In the lab, O4Pb2Si (phase not stated) shows a density of 7.6 g/cm³.
Q: What does PBE give for O4Pb2Si (#9)?
A: The density ρ is 6.32 g cm⁻³ and the cohesive energy per atom is 5.11 eV per atom.

Q: What does PBE give for LaCu3Fe4O12 (Im-3)?
A: The density ρ is 6.27 g cm⁻³, the formation energy with respect to competing phases is -4 meV atom⁻¹, the cohesive energy per atom is 4.92 eV per atom and the total DOS at the Fermi energy is 0.45 per eV per atom.

Q: What does r2SCAN+rVV10 give for K3Cu8Se8 (P4/mmm)?
A: The density ρ is 5.05 g cm⁻³, the formation energy with respect to competing phases is 11 meV atom⁻¹, the cohesive energy per atom is 3.56 eV per atom and the total DOS at the Fermi energy is 0.45 per eV per atom.

Task: estimate the r2SCAN+U+rVV10 result for MnTcO3 (P-1).
Answer: density ρ 6.02 g cm⁻³ and formation energy with respect to competing phases 20 meV atom⁻¹

Q: What does r2SCAN give for BCa2IN2 (#12)?
A: The density ρ is 3.09 g cm⁻³ and the cohesive energy per atom is 5.01 eV per atom.

Experimentally, FePO4 (α, trigonal, P3121) has a density of 3.05 g/cm³ (298 K, average of several determinations, X-ray crystal structure).
Task: estimate the r2SCAN result for FePO4 (C222).
Answer: density ρ 1.67 g cm⁻³

Task: estimate the r2SCAN+U result for AsKNiO4 (#148).
Answer: density ρ 3.81 g cm⁻³ and formation energy with respect to competing phases -35 meV atom⁻¹

Q: What does r2SCAN give for BBi3N (#3)?
A: The density ρ is 8.29 g cm⁻³, the formation energy with respect to competing phases is 34 meV atom⁻¹, the cohesive energy per atom is 4.08 eV per atom and the total DOS at the Fermi energy is 0.051 per eV per atom.

Task: estimate the r2SCAN result for Se3SrZr (#62).
Answer: density ρ 5.26 g cm⁻³, formation energy with respect to competing phases 12 meV atom⁻¹ and cohesive energy per atom 4.90 eV per atom

Q: What does r2SCAN give for K2ICl (P4/mmm)?
A: The density ρ is 3.01 g cm⁻³, the formation energy with respect to competing phases is 94 meV atom⁻¹ and the cohesive energy per atom is 2.94 eV per atom.

Task: estimate the PBE result for Cr5GePt4 (#83).
Answer: density ρ 12.90 g cm⁻³, formation energy with respect to competing phases 4 meV atom⁻¹, cohesive energy per atom 4.94 eV per atom and total DOS at the Fermi energy 0.33 per eV per atom

Task: estimate the r2SCAN result for Hg15Mn2O3 (#12).
Answer: density ρ 11.98 g cm⁻³, cohesive energy per atom 1.56 eV per atom and total DOS at the Fermi energy 0.26 per eV per atom

Q: What does r2SCAN give for Ba2AuTaO6 (I4/mmm)?
A: The density ρ is 8.37 g cm⁻³, the formation energy with respect to competing phases is 91 meV atom⁻¹ and the cohesive energy per atom is 5.72 eV per atom.

Task: estimate the r2SCAN result for NaRaSF (R-3m).
Answer: density ρ 4.84 g cm⁻³ and cohesive energy per atom 4.16 eV per atom

Q: What does r2SCAN give for AlF4Rb (#123)?
A: The density ρ is 3.73 g cm⁻³ and the cohesive energy per atom is 4.96 eV per atom.

Task: estimate the r2SCAN+rVV10 result for AgLi2O4V (#121).
Answer: density ρ 4.25 g cm⁻³, formation energy with respect to competing phases 27 meV atom⁻¹ and cohesive energy per atom 4.96 eV per atom